DFT results

Ba2Ag2Te2Se [C2/m]
functional: HSE06 hybrid DFT
calculated E_gap: 1.98 eV